First-principles data

Ru(C6H6)(chd) adsorbed on Ru(0001) precovered with 7.5 H per nm², 1.59 nm² cell, chd: 1,3-cyclohexadiene | r²SCAN+rVV10//rev-vdW-DF2 (remark: the same calculation in rev-vdW-DF2 missed its lab check on clean surfaces) | ΔE_ads (negative for stable adsorption): -1.99 eV | adsorption energy difference from the bare surface (positive if weaker): 0.16 eV